Simulation summary

At the r²SCAN+rVV10 level, a (10-12)-oriented ordered Cd0.5Zn0.5Se surface (P3m1) (terminated by half a layer of Zn over CdSe, from the bulk band edges) shows an electron affinity of 4.53 eV.
According to HSE, a (110)-oriented brownmillerite Ca2Al2O5 surface (terminated by half a layer of Al over CaO, from the bulk band edges) has an electron affinity of -0.49 eV.
At the r²SCAN+rVV10 level, a (110)-oriented VTe4 surface (P4/mcc) (terminated by Te over Te and V, from the bulk band edges) shows an electron affinity of 4.29 eV.
According to HSE, the (001) surface of CsOH·3H2O (P21/c) (ending in CsH over O, from the bulk band edges) has an electron affinity of -0.32 eV.
According to r²SCAN+rVV10, a (001)-oriented AgGaGeSe4 surface (I-4) (terminated by 2 Se over AgGa, from the bulk band edges) has an electron affinity of 4.35 eV.
According to r²SCAN, a (010)-oriented Ba4InIrO8 surface (Cmmm) (terminated by O over Ba2O, from the bulk band edges) has an electron affinity of 2.23 eV.
At the r²SCAN+rVV10 level, a (101)-oriented chalcopyrite AgGaSe2 surface (terminated by Se over Ga, from the bulk band edges) shows an electron affinity of 4.87 eV.
At the HSE level, a (01-11)-oriented Mg3Ta6O11 surface (P-3m1) (terminated by half a layer of Mg over Ta, from the bulk band edges) shows an electron affinity of 1.61 eV.